Within r2SCAN, Y$_4$Ga$_3$Sn (No. 25) is found to have a nearest neighbours (Ga–Ga) of 2.62 Å, a nearest neighbours (Ga–Sn) of 2.74 Å and a nearest neighbours (Y–Ga) of 3.03 Å.

Within r2SCAN, Fe$_6$NiPt$_5$ (No. 71) is found to have a nearest neighbours (Fe–Pt) of 2.59 Å and a nearest neighbours (Fe–Ni) of 2.63 Å.

Within r2SCAN, Zr10CoSb5 (I422) is found to have a nearest neighbours (Co–Sb) of 2.78 Å, a nearest neighbours (Zr–Zr) of 2.78 Å, a nearest neighbours (Zr–Co) of 2.87 Å and a nearest neighbours (Zr–Sb) of 2.92 Å.

Cu15Ge4 (I-43d) was studied in r2SCAN, where its nearest neighbours (Cu–Ge) equals 2.49 Å and its nearest neighbours (Cu–Cu) equals 2.50 Å.

Within r2SCAN, Ho$_2$Cu$_2$O$_2$SeS (No. 99) is found to have a nearest neighbours (Ho–O) of 2.21 Å, a nearest neighbours (Cu–S) of 2.36 Å and a nearest neighbours (Cu–Se) of 2.54 Å.

Within r²SCAN+rVV10, Ba$_2$Ca$_2$Bi$_2$Se (No. 139) is found to have a nearest neighbours (Ca–Se) of 2.69 Å, a nearest neighbours (Ba–Se) of 3.21 Å and a nearest neighbours (Ca–Bi) of 3.55 Å.

MgPt$_9$Ga$_2$ (No. 123) was studied in r2SCAN, where its nearest neighbours (Pt–Ga) equals 2.76 Å, its nearest neighbours (Pt–Pt) equals 2.76 Å and its nearest neighbours (Mg–Pt) equals 2.77 Å.

Within r2SCAN, Fe$_6$CoRu (No. 166) is found to have a nearest neighbours (Fe–Co) of 2.44 Å, a nearest neighbours (Fe–Fe) of 2.44 Å and a nearest neighbours (Fe–Ru) of 2.52 Å.

Cs$_2$PoOF$_4$ (No. 63) was studied in r2SCAN, where its nearest neighbours (Po–O) equals 1.90 Å, its nearest neighbours (Po–F) equals 2.17 Å and its nearest neighbours (Cs–F) equals 2.92 Å.

Within r2SCAN, ZrTi$_2$C$_3$ (No. 164) is found to have a nearest neighbours (Ti–C) of 2.20 Å and a nearest neighbours (Zr–C) of 2.30 Å.

Rh$_2$CrSi (No. 139) was studied in r2SCAN, where its nearest neighbours (Rh–Cr) equals 2.60 Å and its nearest neighbours (Rh–Si) equals 2.60 Å.

Within r²SCAN+U, Li$_4$PuO$_5$ (No. 87) is found to have a nearest neighbours (Pu–O) of 1.99 Å and a nearest neighbours (Li–O) of 2.03 Å.

Within r2SCAN, CaYAgAu (No. 216) is found to have a nearest neighbours (Ca–Ag) of 3.12 Å, a nearest neighbours (Y–Ag) of 3.12 Å and a nearest neighbours (Y–Au) of 3.12 Å.

C$_{10}$H$_{19}$N$_2$O$_4$P (No. 4) was studied in r²SCAN+rVV10, where its nearest neighbours (H–N) equals 1.02 Å, its nearest neighbours (C–H) equals 1.09 Å, its nearest neighbours (C–O) equals 1.22 Å and its nearest neighbours (H–P) equals 1.39 Å.

Tl8Se3Br2 (C2/m) was studied in r²SCAN+rVV10, where its nearest neighbours (Tl–Se) equals 2.98 Å and its nearest neighbours (Tl–Br) equals 3.00 Å.

Within r²SCAN+U, Ac3Al2TiO9 (C2/m) is found to have a nearest neighbours (Al–O) of 1.90 Å, a nearest neighbours (Ti–O) of 2.02 Å and a nearest neighbours (Ac–O) of 2.74 Å.

Ba2GeSi (Amm2) was studied in r2SCAN, where its nearest neighbours (Ge–Si) equals 2.57 Å, its nearest neighbours (Ba–Ge) equals 3.43 Å and its nearest neighbours (Ba–Si) equals 3.43 Å.

Within r2SCAN, TiMn$_2$Rh$_3$ (No. 123) is found to have a nearest neighbours (Ti–Rh) of 2.62 Å and a nearest neighbours (Mn–Rh) of 2.63 Å.

Within r2SCAN, Zr$_2$Co$_3$Ge (No. 166) is found to have a nearest neighbours (Co–Ge) of 2.42 Å and a nearest neighbours (Zr–Co) of 2.84 Å.

Pt$_6$Zn$_5$Ge (No. 71) was studied in r2SCAN, where its nearest neighbours (Pt–Ge) equals 2.58 Å and its nearest neighbours (Pt–Zn) equals 2.59 Å.

Within r2SCAN, Ta$_2$FeRu (No. 225) is found to have a nearest neighbours (Ta–Fe) of 2.70 Å and a nearest neighbours (Ta–Ru) of 2.70 Å.

Fr$_3$CoH$_6$ (No. 225) was studied in r2SCAN, where its nearest neighbours (Co–H) equals 1.57 Å and its nearest neighbours (Fr–H) equals 2.99 Å.

Within r2SCAN, YNiCu$_2$ (No. 160) is found to have a nearest neighbours (Ni–Cu) of 2.38 Å, a nearest neighbours (Cu–Cu) of 2.43 Å and a nearest neighbours (Y–Cu) of 2.74 Å.

Within r2SCAN, YMg3Ni8 (R3m) is found to have a nearest neighbours (Ni–Ni) of 2.39 Å, a nearest neighbours (Mg–Ni) of 2.73 Å and a nearest neighbours (Y–Ni) of 2.84 Å.

Within r²SCAN+U+rVV10, TlMnSn$_2$Cl$_8$ (No. 2) is found to have a nearest neighbours (Mn–Cl) of 2.29 Å, a nearest neighbours (Sn–Cl) of 2.57 Å and a nearest neighbours (Tl–Cl) of 3.26 Å.

Within r²SCAN+rVV10, La$_8$Ir$_3$AsTe$_4$ (No. 166) is found to have a nearest neighbours (La–Ir) of 2.93 Å, a nearest neighbours (La–As) of 3.03 Å and a nearest neighbours (La–Te) of 3.25 Å.

Within r²SCAN+rVV10, C$_{10}$H$_{10}$Br$_4$ (No. 14) is found to have a nearest neighbours (C–H) of 1.08 Å, a nearest neighbours (C–C) of 1.39 Å and a nearest neighbours (C–Br) of 1.99 Å.

Within r²SCAN+rVV10, Ba2SrCaSb2O (Immm) is found to have a nearest neighbours (Ca–O) of 2.46 Å, a nearest neighbours (Sr–O) of 2.51 Å, a nearest neighbours (Ba–O) of 2.95 Å and a nearest neighbours (Sr–Sb) of 3.38 Å.

Within r²SCAN+rVV10, C$_{18}$H$_{22}$CuN$_4$O$_8$ (No. 2) is found to have a nearest neighbours (N–H) of 1.04 Å, a nearest neighbours (H–C) of 1.08 Å, a nearest neighbours (C–O) of 1.23 Å, a nearest neighbours (N–C) of 1.33 Å, a nearest neighbours (C–C) of 1.38 Å and a nearest neighbours (N–Cu) of 1.94 Å.

Within r2SCAN, HfZr$_3$Ge$_2$C$_2$ (No. 156) is found to have a nearest neighbours (Hf–C) of 2.27 Å, a nearest neighbours (Zr–C) of 2.31 Å, a nearest neighbours (Hf–Ge) of 2.86 Å and a nearest neighbours (Zr–Ge) of 2.88 Å.

CoAsP (P21/c) was studied in r2SCAN, where its nearest neighbours (Co–P) equals 2.19 Å and its nearest neighbours (As–P) equals 2.35 Å.

Within r²SCAN+rVV10, Sr2PbUS6 (R3) is found to have a nearest neighbours (U–S) of 2.55 Å, a nearest neighbours (Pb–S) of 2.82 Å and a nearest neighbours (Sr–S) of 2.93 Å.